{"compound": "TaNb2Mn3", "space_group": "P4/mmm, No. 123", "method": "HSEsol", "calculated bandgap energy [eV]": 0.00}
{"compound": "CSe2 (carbon diselenide)", "space_group": "Cmce, No. 64", "method": "rVV10", "calculated bandgap energy [eV]": 1.64}
{"compound": "ordered BBr0.5I2.5", "space_group": "Pm, No. 6", "system": "under 8 GPa pressure", "method": "B1WC", "calculated bandgap energy [eV]": 2.56}
{"compound": "Au2Cd3", "space_group": "R-3m, No. 166", "method": "HSE06 hybrid DFT", "calculated bandgap energy [eV]": 0.00}
{"compound": "Ag2GeSiSe4", "space_group": "Fmm2, No. 42", "method": "r2SCAN meta-GGA", "calculated bandgap energy [eV]": 0.85}
{"compound": "Zr4NiCo", "space_group": "I422, No. 97", "method": "r2SCAN+rVV10", "calculated bandgap energy [eV]": 0.00}
{"compound": "Au2SnSb", "space_group": "R-3m, No. 166", "method": "MS-PBEl", "calculated bandgap energy [eV]": 0.00}
{"compound": "La2SSe2", "space_group": "Immm, No. 71", "method": "r2SCAN meta-GGA", "calculated bandgap energy [eV]": 1.98}